DFT results

With PET-OMat-S (machine-learned potential), we obtain for tetragonal Zr4Ti3Al5V4 [I4mm] (remark: without LO-TO splitting) a maximum zone-center phonon frequency (no LO-TO splitting) of 359 cm⁻¹.
With PET-OMat-S (machine-learned potential), we obtain for orthorhombic Ni4In [Imma] (remark: without LO-TO splitting) a maximum zone-center phonon frequency (no LO-TO splitting) of 295 cm⁻¹.